{"compound": "ThCr2Si2-type BaPd2As2", "space_group": "I4/mmm", "system": "(100) surface, 9.0 Å film", "method": "DFT-PBE", "avg. NN distance rNN [Å]": 2.661, "distance between the top and bottom atomic planes of the slab [Å]": 7.098, "smallest interatomic separation [Å]": 2.513}
{"compound": "PdPb₂", "space_group": "I4/mcm, #140", "system": "(101)-oriented surface, t_film = 4.4 Å", "method": "DFT-PBEsol", "near-Fermi-level density of states (DOS, window half-width ≈ 0.2 eV) [states/eV per atom]": 0.468}
{"compound": "akimotoite (MgSiO3)", "space_group": "R-3", "system": "(0001) surface, 9.1 Å film", "method": "PBE0@PBE", "electron affinity [eV]": 0.6}
{"compound": "CdO", "space_group": "F-43m", "system": "(110) surface, 9.0 Å film", "measured": "CdO (Fm-3m): mean surface energy 0.5 J/m² (rough surface enthalpy from heat of dissolution of powder, heat of solution calorimetry)", "method": "DFT-PBE", "remark": "doubtful: it includes the strain energy of another functional's geometry", "surface formation energy [J m-2]": 0.7}
{"compound": "Cu", "space_group": "Fm3̄m, #225", "system": "(111)-oriented surface, t_film = 12.6 Å", "measured": "work function 4.94 eV (single crystal, (111) face, clean surface)", "method": "DFT (LDA)", "work function φ [eV]": 5.2}
{"compound": "MoSSe", "space_group": "P3̄m1, #164", "system": "nanosheet, 3 monolayers", "method": "rVV10", "remark": "doubtful", "ionization potential (IP) [eV]": 4.7}
{"compound": "eta-Zr₄Ru₂N", "system": "neutral Zr-site vacancy (6-fold site), 28-atom host supercell", "method": "DFT (r2SCAN)", "average outward relaxation of the first-neighbor shell around the defect [Å]": -0.145, "greatest distance moved by any host atom [Å]": 0.145}
{"compound": "ordered AlSe₀.₇₅S₀.₂₅", "space_group": "P3m1, #156", "system": "Ge on the Al site (site 2 of 4), substitution level 1/16", "method": "rVV10", "ΔE_sub [eV]": 1.8}